Calculated properties

Crystal, Symmetry, Case, Method, Remark, Result
cubic FeCoGaSi(110) slab, F-43m, t_film = 3.9 Å, HSE06, "doubtful: the cells may be in different spin or electronic states, so their differences needn't come from the stated change", mean density of states in a window of roughly ±0.2 eV centred on EF 0.096 states/eV per atom
FeN2, Pnnm, -, LDA, -, mean density of states in a window of roughly ±0.2 eV centred on EF 0.901 states/eV per atom
rhombohedral SrAu6Si(10-10) slab, R-3m, t_film = 9.7 Å, HSE06, doubtful, mean density of states in a window of roughly ±0.2 eV centred on EF 0.280 states/eV per atom
CaPd4In2, -, "(100) film, about 8 Å thick (on the ordered crystal's own axes), with Ga for the outermost In", PBEsol, doubtful, mean density of states in a window of roughly ±0.2 eV centred on EF 0.501 states/eV per atom
orthorhombic V5Si(100) slab, Cmmm, t_film = 8.1 Å, MVS, -, mean density of states in a window of roughly ±0.2 eV centred on EF 0.835 states/eV per atom
rhombohedral Sn2AsTe, R3m, -, HSE06, -, mean density of states in a window of roughly ±0.2 eV centred on EF 0.466 states/eV per atom; average vF 6.329 10⁵ m/s
ZrPd2Si2, Cmc21, "(010) surface, 16.8 Å film", HSE06, -, mean density of states in a window of roughly ±0.2 eV centred on EF 0.339 states/eV per atom
rhombohedral BaRhPt2Ga4, R-3m, -, r2SCAN+SOC, -, mean density of states in a window of roughly ±0.2 eV centred on EF 0.457 states/eV per atom
SmAu2Si2, I4/mmm, "(100) surface, 4.3 Å film", PBEsol+U+SOC, -, mean density of states in a window of roughly ±0.2 eV centred on EF 0.629 states/eV per atom; largest on-site spin moment 5.707 Bohr magnetons; largest absolute orbital contribution to an atom's magnetic moment 1.448 Bohr magnetons
Sr2PbGe2, Cmmm, "(100) surface, 8.1 Å film", v2-sregTM, -, mean density of states in a window of roughly ±0.2 eV centred on EF 0.724 states/eV per atom
monoclinic Ba2PtAs2(010) slab, C2/m, t_film = 8.5 Å, WC, -, mean density of states in a window of roughly ±0.2 eV centred on EF 0.489 states/eV per atom
Ti4CSb2, -, "thin (001)-oriented layer, ≈14-Å-thick layer with the outermost Ti substituted by Hf, indices in the ordered crystal's lattice basis", optB88-vdW, -, mean density of states in a window of roughly ±0.2 eV centred on EF 0.703 states/eV per atom
tetragonal LaNi2BiSb(100) slab, P4/nmm, t_film = 6.8 Å, r2SCAN, -, mean density of states in a window of roughly ±0.2 eV centred on EF 0.728 states/eV per atom
tetragonal SrZn2InGa(100) slab, I4mm, t_film = 8.8 Å, HSE12s, -, mean density of states in a window of roughly ±0.2 eV centred on EF 0.406 states/eV per atom
monoclinic TaWS3Se, Pm, "2D form, 2 monolayers", HSE06+D3(BJ), -, mean density of states in a window of roughly ±0.2 eV centred on EF 0.274 states/eV per atom
rhombohedral Y4C2Te(11-20) slab, R-3m, t_film = 9.2 Å, r2SCAN+SOC, -, mean density of states in a window of roughly ±0.2 eV centred on EF 0.400 states/eV per atom
TaCo5, Cmmm, "(100) surface, 7.1 Å film", HSE06, -, mean density of states in a window of roughly ±0.2 eV centred on EF 0.337 states/eV per atom; spin polarization around the Fermi energy 36.38 %; largest on-site spin moment 2.195 Bohr magnetons
rhombohedral Ge2Te3(11-20) slab, R-3m, t_film = 10.1 Å, r2SCAN, -, mean density of states in a window of roughly ±0.2 eV centred on EF 0.205 states/eV per atom
Heusler TiCu2Al, -, -, r2SCAN, -, mean density of states in a window of roughly ±0.2 eV centred on EF 0.393 states/eV per atom; average vF 5.392 10⁵ m/s
monoclinic Au3Sn2Ge2(001) slab, C2/m, t_film = 12.5 Å, AM05, -, mean density of states in a window of roughly ±0.2 eV centred on EF 0.437 states/eV per atom
AlB2P2As, -, "thin (100)-oriented layer, ≈9-Å-thick layer with the outermost As substituted by Sb, indices in the ordered crystal's lattice basis", PBEsol, -, mean density of states in a window of roughly ±0.2 eV centred on EF 0.151 states/eV per atom
LaPt2Zn2, I4/mmm, "(100) surface, 6.0 Å film", HISS, doubtful, mean density of states in a window of roughly ±0.2 eV centred on EF 0.242 states/eV per atom
trigonal LaAu2ZnAl2, P-3m1, -, v2-sregTM, -, mean density of states in a window of roughly ±0.2 eV centred on EF 0.504 states/eV per atom
trigonal Sr2Ag6In, P-3m1, -, PBEsol, doubtful, mean density of states in a window of roughly ±0.2 eV centred on EF 0.496 states/eV per atom